Computed values

Formula  Space group  Case  Theory  Remark  Theoretical VBM–CBM gap [eV]  measured
ordered In0.5Ga0.375Al0.125As  P-4m2, no. 115  constrained to the In4Ga3AlSb8 lattice  HSE06  -  0.00  -
PdPt  Pmmn, no. 59  -  PBEsol+DMFT  -  0.00  -
CN5Ta6  P-31m, no. 162  -  HSE12  -  0.00  -
CoPdNi4  Cmmm  +2.25% biaxial strain in the (001) plane, other dimensions held  HISS  doubtful: it relaxed to a cell whose proportions differ from the given one's by over 8%  0.00  -
BePbS4Zn2  I-42m, no. 121  -  HSE06  -  1.73  -
ordered Ge0.25Si0.75  Pmmn, no. 59  biaxially strained by +3% in the (001) plane  LDA  -  0.00  -
KSrRhH6  F-43m  +3% biaxial strain in the (110) plane, other dimensions held  HSE06  -  4.33  -
chalcopyrite CuInS2  I-42d  -  HSE06  -  1.21  band gap 1.5 eV (chalcopyrite, 298 K)
AgTa2  P4/nmm, no. 129  -  WC  -  0.00  -
Bi2OTe2  C2/m  -  PBEsol  -  0.19  -
Sr5MgO6  C2/m  -  mBJ  -  5.04  -
ordered CuZn0.5Cd0.5VO4  C2/m, no. 12  biaxially strained by +4.5% in the (001) plane  HSE06  -  2.69  -